DFT results

AM05 run on Ti2NiAg [P4/mmm], in the Sc2NiAg lattice finished: magnetic moment = 0.30 μB per atom
MACE-MPA-0 (machine-learned potential) run on Hf2ZrGa3Al6 [Fmmm] finished: formation energy = -0.43 eV per atom
r2SCAN+SOC run on CdCoNiPb [F-43m] finished: magnetic moment = 0.42 μB per atom
r2SCAN run on MgGaNO [Pca2_1] finished: static dielectric constant = 7.8
r2SCAN+D3(BJ)-ATM run on ZrNbSn [I4/mmm], biaxially strained by +3% in the (110) plane finished: volume = 22.0 Å³ per atom
r2SCAN run on Hf2AgCu [P4mm] finished: density of states within about 0.2 eV of the Fermi level = 0.519 states/eV per atom, mean Fermi velocity = 4.696 10⁵ m/s, Drude plasma energy (mean over directions) = 4.431 eV, Drude plasma energy (in the basal plane) = 4.716 eV, Drude plasma energy (along c) = 3.796 eV, resistivity times mean free path, ρλ (mean over directions) = 13.31 10⁻¹⁶ Ω m²
vdW-DF-cx run on OsOCl2 [Immm] finished: volume = 17.7 Å³ per atom
MACE-MPA-0 (machine-learned potential) run on Sn3Si3GeC3 [Cm] finished: elastic Debye temperature = 335.6 K
PBEsol run on CaMgPd2Ge2 [P-3m1] finished: lowest optical phonon at the zone centre (negative if imaginary) = 56.31 cm⁻¹, resistivity from phonons at 300 K (in the basal plane) = 18.40 μΩ cm, resistivity from phonons at 300 K (along c) = 76.19 μΩ cm, electron-phonon coupling constant λ = 0.751, electrons' mean free path at 300 K = 5.676 nm
LAK run on TiV2Ru [F-43m], pressurized to 3 GPa finished: calculated band gap = 0.00 eV
PBEsol run on SrY2Se4 [Fd-3m] (remark: doubtful) finished: hole mass (harmonic mean over directions) = 0.899 m_e
vdW-DF-C09 run on In2Ga2NAs3 [Cm] finished: volume = 22.4 Å³ per atom
HSE06 run on LiSr2AgO4 [P4/mmm], +3% [001] uniaxial strain (remark: without LO-TO splitting) finished: highest zone-center phonon = 608 cm⁻¹
r2SCAN run on CuAu-ordered Ga0.5Al0.5As, pressurized to 8 GPa finished: lattice constant a = 3.898 Å, lattice constant c = 5.500 Å, density = 4.898 g/cm³, mean distance to the nearest neighbour = 2.384 Å, shortest distance from Al to its first shell of neighbours = 2.383 Å, longest distance from Al to its first shell of neighbours = 2.383 Å
PET-OMat-S (machine-learned potential) run on Cd3HgZn2Se6 [P3m1] finished: volume = 27.9 Å³ per atom
SevenNet-l3i5 (machine-learned potential) run on ordered Ti2CGe0.5Sn0.5 [P-6m2] finished: shear modulus (Hill average) = 63.48 GPa, Young's modulus (Hill average) = 164.0 GPa, elastic constant C11 = 231.1 GPa, elastic constant C12 = 91.89 GPa, elastic constant C13 = 80.14 GPa, elastic constant C33 = 216.2 GPa